Simulation summary

We ran PBEsol on Hf6Sb2As (P-62m, hexagonal) and found that its density of states N(E) averaged over approximately EF ± 0.2 eV is 0.828 states/eV per atom. When Ta5Rh (P4/mmm, tetragonal) is calculated with r2SCAN, the density of states N(E) averaged over approximately EF ± 0.2 eV is 0.773 states/eV per atom. When the Ni2CuAl5 (11-20) surface (R3m, rhombohedral) (4.2 Å thick) is calculated with r2SCAN+rVV10, the density of states N(E) averaged over approximately EF ± 0.2 eV is 0.696 states/eV per atom. When the Hf4GeC2P (11-20) surface (P-6m2, hexagonal) (8.3 Å thick) is calculated with r2SCAN, the density of states N(E) averaged over approximately EF ± 0.2 eV is 0.330 states/eV per atom. When the Ti2W2C3 (001) surface (C2/m, monoclinic) (5.1 Å thick) is calculated with PBEsol, the density of states N(E) averaged over approximately EF ± 0.2 eV is 0.702 states/eV per atom. When the (11-20) surface of Pt2Al3 (P-3m1) (6.3 Å film) is calculated with vdW-DF-cx (remark: doubtful), the density of states N(E) averaged over approximately EF ± 0.2 eV is 0.317 states/eV per atom. We ran r2SCAN+SOC on the Pd4Cu3Al2 (10-11) surface (P-3m1, trigonal) (9.9 Å thick) (remark: doubtful) and found that its density of states N(E) averaged over approximately EF ± 0.2 eV is 0.398 states/eV per atom. When the (110) surface of ScHfIrCo (F-43m) (6.7 Å film) is calculated with HSE06, the density of states N(E) averaged over approximately EF ± 0.2 eV is 0.505 states/eV per atom, the spin polarisation near the Fermi level is -8.43 % and the maximum local spin moment is 1.757 μB. We ran HSE06 on the (110) surface of TaV2Fe3 (P4/mmm) (9.9 Å film) and found that its density of states N(E) averaged over approximately EF ± 0.2 eV is 0.419 states/eV per atom. We ran HSE06 on the Fe2Al (001) surface (I41/amd, tetragonal) (16.7 Å thick) and found that its density of states N(E) averaged over approximately EF ± 0.2 eV is 0.291 states/eV per atom, its spin polarisation near the Fermi level is -24.46 % and its maximum local spin moment is 2.970 μB. When the BaZn2Al (11-20) surface (R3m, rhombohedral) (4.3 Å thick) is calculated with rMS-RPBEl (remark: doubtful), the density of states N(E) averaged over approximately EF ± 0.2 eV is 0.801 states/eV per atom. When the AuCu3Sn4 (10-10) surface (P-3m1, trigonal) (3.6 Å thick) is calculated with PBEsol (remark: doubtful), the density of states N(E) averaged over approximately EF ± 0.2 eV is 0.442 states/eV per atom. We ran HISS on Hf4Sb2AsP (P-3m1) and found that its density of states N(E) averaged over approximately EF ± 0.2 eV is 0.172 states/eV per atom. When TaV2Ru (F-43m) is calculated with LDA, the density of states N(E) averaged over approximately EF ± 0.2 eV is 0.644 states/eV per atom and the mean magnitude of the group velocity on the Fermi surface is 4.394 10⁵ m/s. When BaZn2AlGe (I4mm, tetragonal) is calculated with BLYP, the density of states N(E) averaged over approximately EF ± 0.2 eV is 0.334 states/eV per atom. When a (001) film of Fe2Pt (thickness of about 11 Å, with substitution of the outermost Fe by Ni) is calculated with HSE06, the density of states N(E) averaged over approximately EF ± 0.2 eV is 0.335 states/eV per atom, the spin polarisation near the Fermi level is -32.83 % and the maximum local spin moment is 3.431 μB. We ran HSEsol on the MgIr8 (100) surface (I4/mmm, tetragonal) (8.2 Å thick) and found that its density of states N(E) averaged over approximately EF ± 0.2 eV is 0.823 states/eV per atom. When a (100) film of CaPdNiP2 (thickness of about 8 Å, with substitution of the outermost Ca by La) is calculated with PBEsol, the density of states N(E) averaged over approximately EF ± 0.2 eV is 0.386 states/eV per atom. When the La6IrSn2 (10-10) surface (P-62m, hexagonal) (14.7 Å thick) is calculated with HSE06, the density of states N(E) averaged over approximately EF ± 0.2 eV is 0.822 states/eV per atom. When the AgInSn (110) surface (F-43m, cubic) (11.7 Å thick) is calculated with r2SCAN, the density of states N(E) averaged over approximately EF ± 0.2 eV is 0.473 states/eV per atom. We ran rev-vdW-DF2 on the Nb2MoCo (110) surface (Fm-3m, cubic) (8.8 Å thick) and found that its density of states N(E) averaged over approximately EF ± 0.2 eV is 0.945 states/eV per atom, its spin polarisation near the Fermi level is 9.36 % and its maximum local spin moment is 0.933 μB. When the Pt2Pd8Sn (001) surface (C2/m, monoclinic) (11.9 Å thick) is calculated with PBEsol, the density of states N(E) averaged over approximately EF ± 0.2 eV is 1.421 states/eV per atom. We ran r2SCAN on GdCr2Si2 (I4/mmm, tetragonal) and found that its density of states N(E) averaged over approximately EF ± 0.2 eV is 0.489 states/eV per atom, its spin polarisation near the Fermi level is -10.80 % and its maximum local spin moment is 6.803 μB. We ran r2SCAN on barium disilicide (C2/m, monoclinic) and found that its density of states N(E) averaged over approximately EF ± 0.2 eV is 0.336 states/eV per atom.